Calculated properties

The reaction Hf(NMe2)4 → HfC6H18N3* + C2H6N(H)* (in which the surface's O-H bond parts, with what it took from the surface in brackets; Hf(NMe2)4 = tetrakis(dimethylamido)hafnium) on hydroxylated monoclinic HfO2(-111), with 2.3 terminal OH and 2.3 bridging OH per nm² (1.31 nm² cell) was studied in HSE06-D3(BJ)//r2SCAN+rVV10 (remark: r2SCAN+rVV10 missed its lab check on barriers), where its E_TS − E_IS, with the adsorbed state as initial state (IS) equals 1.10 eV and its transition-state energy referenced to the reactants at infinite separation equals -2.06 eV.

The reaction F* + H* → HF(g) (recombinative desorption) at neighbouring atoms of two dimers in one row (Ge-F and Ge-H) on otherwise clean Si(001)-2×1 (2.36 nm² cell) was studied in r2SCAN+rVV10, where its ZPE contribution to the activation energy equals -0.09 eV.

Within r2SCAN+rVV10, bis(ethylcyclopentadienyl)ruthenium adsorbed on a full inhibitor layer of acetic acid (bound by AcOH → C2H3O2* + ½ H2; 7.4 per nm²) on bare W(110) (1.48 nm² cell) is found to have a shortest hydrogen–oxygen distance, from the molecule to an inhibitor of 2.57 Å, a height of the precursor Ru atom above the topmost heavy atom of the undisturbed layer of 4.8 Å and a net Bader charge of the adsorbed molecule of 0.00 e.

Within harmonic transition-state theory on optB88-vdW//rev-vdW-DF2, SiClF2(ads) → SiClF(ads) + F(ads) on Si-terminated NbSi2(10-12) (remark: the same calculation in rev-vdW-DF2 missed its lab check on barriers) is found to have a log₁₀ of the forward rate constant k_f (s⁻¹) at 200 °C of 9.8, a log₁₀ of the forward rate constant k_f (s⁻¹) at 300 °C of 10.3, a log₁₀ of the forward rate constant k_f (s⁻¹) at 400 °C of 10.7 and a lg(k_rev/s⁻¹) at 300 °C, site-normalised, unit coverages of 12.2.

The etch step (*Ge)(*GeH)2GeH + HF(g) → (*GeH)2GeHF + *GeH (HF breaking the Ge-Ge back bond) on Ge(110) with a single hydrogen atom chemisorbed on each first-layer germanium atom (1.36 nm² cell) was studied in r2SCAN+rVV10 (remark: this method missed its lab check on barriers), where its E(TS) − E(adsorbed reactants) equals 1.73 eV, its ΔE‡ measured from the separated reactants equals 1.58 eV and its reverse barrier equals 1.38 eV.

Within r2SCAN+rVV10, Si(nPr)Cl3 adsorbed on amorphous SiO2 with 4.1 Si-CH3 per nm² (coverage 0.69 per nm², intact) (remark: not checked against measurements; one small patch, and a learned potential made the glass) is found to have an energy of adsorption, negative when adsorption is favorable of -0.57 eV.

Within r2SCAN, a Ga atom (bonded to 4 O at 1.81 to 1.93 Å) in amorphous GaZnO_x (Ga/Zn = 2/1) (defect-free, quenched sample 2) (remark: such values missed their lab check; a learned potential made the glass) is found to have a NQCC C_Q for Ga-71 of 22.2 MHz and a η_Q of 0.27.

polar orthorhombic (Pca21) Hf0.5Zr0.5O2 with Ga on 3.12% of the cation sites and Ta on 3.12% of the cation sites (stress-free, one quasi-random Hf15Zr15GaTaO64 cell) was studied in r2SCAN+rVV10, where its mass per unit volume equals 8.280 g/cm^3 and its effective IR-active phonon frequency equals 306 cm⁻¹.

A gain peak (mostly the antisymmetric N-H stretch of NH2 bonded to Hf and Si) in the infrared difference spectrum (after less before, reacting groups only, field normal to the surface, 20 cm-1 line width) of the step N-H* + Hf(NMe2)4 → N-Hf(NMe2)3* + HNMe2 on β-Si3N4(0001) functionalized with NH2 at 6.0/nm² and NH at 6.0/nm² (1.5 nm² cell) was studied in r2SCAN+rVV10 (remark: not checked against measurements; the product may have lower forms), where its IR intensity gain per cell, expressed as a single line of equal peak height equals 11 km/mol.

Within r2SCAN, the (111) symmetric tilt boundary about the [1-10] axis in rutile-phase TiO2 (remark: not checked against measurements; may depend on the cell's size) is found to have a γ_GB of 0.684 J m-2 and an interfacial excess volume per unit area of 0.03 Å.

Na1 Tl1 in #194 (r2SCAN structure) was studied in r2SCAN + SOC + Boltzmann transport with a constant mean free path (remark: not checked against measurements; its Fermi surface is small, so slight doping could change this greatly), where its transverse orbital magnetoresistance Δρ/ρ at Bλ = 100 T nm (averaged over three axes) equals 6.5 %, its transverse orbital magnetoresistance Δρ/ρ at Bλ = 1000 T nm (averaged over three axes) equals 270 %, its three-axis-averaged longitudinal orbital magnetoresistance at Bλ = 100 T·nm equals 1.4 % and its three-axis-averaged longitudinal orbital magnetoresistance at Bλ = 1000 T·nm equals 17 %.

A C atom (bonded to 1 H at 1.08 Å and 3 Si at 1.86 to 1.87 Å; bonded to the added H; 3.9 Å into the 4H-SiC from the interface) at a Si vacancy with added 4 H (charge 0; 1.9 Å into the 4H-SiC from the interface) in a stack of SiO2/4H-SiC(11-20) structure after nitridation was studied in r2SCAN ΔSCF on HSE06 geometries (remark: atoms' shifts narrowly missed their lab check; one small model of the interface), where its C 1s binding energy minus its average over interior sites of the 4H-SiC without the defect equals -0.02 eV.

wurtzite AlN alloyed with Mg and Ta at 25% and 12.5% of the cation sites, respectively ((0001) film at -2% biaxial strain, one quasi-random Al30Mg12Ta6N48 cell) was studied in r2SCAN+rVV10, where its average AIM (Bader) charge of Al equals 2.50 e, its average AIM (Bader) charge of Ta equals 2.50 e, its average AIM (Bader) charge of Mg equals 1.69 e and its average AIM (Bader) charge of N equals -2.29 e.

An interstitial H atom (H_i) in 4H-SiC in #186 (in its lowest form at each charge) was studied in HSE06 (remark: not checked against measurements), where its formation energy relative to the unstrained crystal at -1.5% hydrostatic volume strain, charge -1, Fermi energy at the valence band edge equals 57 meV, its formation energy relative to the unstrained crystal at +1.5% hydrostatic volume strain, charge -1, Fermi energy at the valence band edge equals -57 meV, its formation enthalpy change of the defect in charge state -1 with -2% equibiaxial strain in the (001) plane, Fermi energy at the valence-band edge equals 33 meV, its formation enthalpy change of the defect in charge state -1 with +2% equibiaxial strain in the (001) plane, Fermi energy at the valence-band edge equals -234 meV, its change in defect formation energy at -1% strain under uniaxial stress along [100] for charge state -1, most favorable orientation, Fermi level at the VBM equals -45 meV and its change in defect formation energy at +1% strain under uniaxial stress along [100] for charge state -1, most favorable orientation, Fermi level at the VBM equals -62 meV.

Within ωB97M-V/SMD//B3LYP-D4 with 12 explicit outer waters, the acid-base equilibrium BiCl2(H2O)6⁺ = BiCl2(OH)(H2O)2⁰ + 3 H2O + H⁺ in aqueous medium (remark: this method missed its lab check; the method's mean absolute error on like measurements is 1.6 log units) is found to have an acid dissociation exponent at 25 °C of 0.9 and a standard-state reaction Gibbs free energy (25 °C) of 5.2 kJ/mol.

gaseous Ru(CO)3(CNMe)⁻ (doublet, anion of: tricarbonyl(methyl isocyanide)ruthenium) was studied in ωB97X-D3(BJ), where its shortest distance from the central ruthenium atom to a ligand carbon atom equals 1.880 Å, its center-to-ligand d_max(Ru–C) equals 1.917 Å, its minimum C-Ru-C angle equals 95 deg and its largest ∠C–Ru–C equals 153 deg.

(dimethylamino)trimethylsilane adsorbed on model native oxide of Mo: a-MoO3, 4.1 OH nm⁻² (1.46 nm² cell) was studied in r2SCAN+rVV10 (remark: not checked against measurements; a lower, reacted state exists; an electron probably moves on adsorption; one patch of a glass that a learned potential made; the adsorbed molecule is an ion), where its molecular ΔE_ads (negative for binding) equals -0.92 eV.

Within r2SCAN+rVV10//rev-vdW-DF2, the reaction CH2CHC* → CHCHC* + H* on Al/Sc-terminated Al3Sc(111) (remark: the same calculation in rev-vdW-DF2 missed its lab check) is found to have an energy barrier for the surface reaction from the adsorbed initial state of 0.57 eV.

the reaction IrH(PF3)4* → IrH(PF3)3* + PF3* on Ir(111) was studied in harmonic transition-state theory on rev-vdW-DF2 (remark: this method missed its lab check on barriers; no saddle, as the path falls straight to the products; further bonds break past the saddle), where its log₁₀ of the forward rate constant k_f (s⁻¹) at 200 °C equals 10.5, its log₁₀ of the forward rate constant k_f (s⁻¹) at 300 °C equals 10.7, its log₁₀ of the forward rate constant k_f (s⁻¹) at 400 °C equals 10.8, its lg(k_rev/s⁻¹) at 300 °C, site-normalised, unit coverages equals -17.7 and its log10 of the reactive uptake coefficient per gas-surface collision at T = 300 °C equals -1.8.

Within rev-vdW-DF2, the reaction CCHCH2O* → CCHCHO* + H* on Co(0001) (remark: this method missed its lab check) is found to have an energy barrier for the surface reaction from the adsorbed initial state of 0.74 eV.

Within PBEsol + harmonic transition-state theory on rescaled r2SCAN geometries and vibrations, interstitial B diffusion in Al1 Os1 in #221 (remark: not checked against measurements) is found to have a log₁₀[D(100 °C)/(m² s⁻¹)] of -29.1, a log₁₀[D(400 °C)/(m² s⁻¹)] of -18.6, a log₁₀[D(800 °C)/(m² s⁻¹)] of -13.7, an Arrhenius activation energy E_a of diffusion at 400 °C of 1.76 eV and a log10 D_0 (D_0 in m²/s, T = 400 °C) of -5.5.

The reaction O-H* + MoO2Br2 → O-MoO2Br* + HBr at a full inhibitor layer of acetylacetone (enol) (bound by Hacac + OH* → C5H7O2* + H2O; 3.6 per nm²), less one molecule per cell, on amorphous Al2O3 with 7.2 OH per nm² (1.11 nm² cell) was studied in optB88-vdW//r2SCAN+rVV10 (remark: not checked against measurements; an unconfirmed saddle; one patch of a glass that a learned potential made; the slab has a lower form), where its transition-state energy referenced to the reactants at infinite separation equals -0.58 eV, its E_TS − E_IS, with the adsorbed state as initial state (IS) equals 0.49 eV and its ΔE_TS = E_TS(with inhibitor) − E_TS(without inhibitor), best site on each surface equals 0.37 eV.

P42/nmc tetragonal ZrO2, Al on 6.25% of cation sites, compensating O vacancies on 1.56% of O sites (clamped to the polar phase's (111) plane at -1% biaxial strain, in its own lowest orientation, one quasi-random Zr30Al2O63 cell) was studied in LDA (remark: not checked against measurements), where its mean electronic dielectric constant equals 5.42.

a Sb monomer on Mo(110) was studied in r2SCAN+rVV10 (remark: not checked against measurements), where its ΔE_ads from the free atom (negative = exothermic) equals -4.870 eV.

the gas-phase ion-pair formation e⁻ + SiCl(OH)3 → SiCl(OH)2⁺ + OH⁻ + e⁻ was studied in ωB97M-V//ωB97X-D3(BJ) (remark: not checked against measurements), where its thermochemical reaction threshold ΔE(0 K) equals 11.12 eV.

Within rev-vdW-DF2, substitutional Ni at a top-layer Si site of the Si-terminated CoSi2(111) surface (Ni relaxes off the site) (remark: this method missed its lab check on pure metals; the thin clean slab is slightly more stable with its upper planes slid) is found to have a substitutional formation energy referenced to ferromagnetic solid Ni and to solid Si of 0.50 eV and an energy of the impurity at this site relative to the same kind of site 6.1 Å deep (negative means more stable here) of -0.15 eV.

Within scalar-relativistic Hartree-Fock, the Ca–Ta pair (neutral atoms, isolated) (lowest electronic state found, relative to the separate atoms) (remark: not checked against measurements) is found to have a V(r = 0.3 Å) of 8337.2 eV, a V(r = 0.35 Å) of 5562.1 eV, a V(r = 0.4 Å) of 3818.7 eV, a V(r = 0.45 Å) of 2668.1 eV, a V(r = 0.5 Å) of 1909.2 eV and a V(r = 0.6 Å) of 1052.2 eV.

interstitial O at the coincidence interface of Al-terminated θ-CuAl2(001) with two sheets of graphene (one solute atom per 1.08 nm², matched at 3:20 surface cells, rotated by 15°, graphene strained by 3.5% and -0.4%) was studied in r2SCAN+rVV10 (remark: the same calculation in r2SCAN missed its lab check; an idealized interface, with no sites tried inside the graphene), where its change in ideal work of separation per segregant atom, Rice-Wang thermodynamic model, segregant on the CuAl2 fracture surface (negative if embrittling) equals -0.06 eV and its segregation-induced change in W_sep per unit area (solute staying on the CuAl2 fracture surface) equals -0.01 J m-2.

Within r2SCAN+rVV10, w-Al0.75Sc0.25N with 18.8% Ti and 6.25% compensating vacancies on the cation sublattice (stress-free, one quasi-random Al24Sc12Ti9N48 cell) (remark: this method missed its lab check) is found to have a piezoelectric coupling coefficient k_t^2 of 32.5 %.

scission of chemisorbed NH2 into adsorbed NH and adsorbed H on CsCl-type RuSi(110) with Ru/Si termination was studied in harmonic transition-state theory on r2SCAN+rVV10//rev-vdW-DF2 (remark: the same calculation in rev-vdW-DF2 missed its lab check on barriers), where its log₁₀ of the forward rate constant k_f (s⁻¹) at 200 °C equals 4.2, its log₁₀ of the forward rate constant k_f (s⁻¹) at 300 °C equals 5.8, its log₁₀ of the forward rate constant k_f (s⁻¹) at 400 °C equals 6.9 and its lg(k_rev/s⁻¹) at 300 °C, site-normalised, unit coverages equals 3.8.

Within r2SCAN+rVV10, H2 adsorbed on amorphous Ta2O5 with 4.7 OH nm⁻² after the reaction O-H* + MoF6 → O-MoF5* + HF (1.27 nm² cell) (remark: one patch of a glass that a learned potential made; the precursor's own reaction is doubtful; the slab has a lower form) is found to have an adsorption-induced change in cell dipole moment, positive with the positive end outward of 0.04 e Å, a shift in the adsorption energy due to zero-point vibrations of 0.06 eV and a harmonic adsorption entropy at 250 °C and 1 bar of -73 J/(mol K).

Within r2SCAN, a Ga atom (bonded to 4 O; to 5 O without the defect; 2.52 Å from the defect) at interstitial H (charge -1; as a hydroxyl; nearest metals Zn at 2.5 Å, Ga at 2.5 Å, Zn at 2.5 Å, In at 2.6 Å and In at 2.8 Å) in amorphous multicomponent oxide with In, Ga and Zn cations in a mole ratio of 3:1:1 (remark: such values missed their lab check; a learned potential made the glass; it may ionize in a larger cell; metals trap two of the electrons, and in HSE06 such forms are almost never as stable as charge +1; includes a lasting rearrangement of the glass) is found to have a NQCC C_Q for Ga-71 of 21.6 MHz and a η_Q of 0.56.